Calculated properties

compound	symmetry	system	theory	mean transverse strain [%]
GeBi₂Te₄	No. 166	-1% uniaxial deformation along [0001]	r²SCAN+rVV10	0.214
CaTe	P63/mmc	+0.5% uniaxial strain along [1-100]	DFT-r2SCAN	-0.124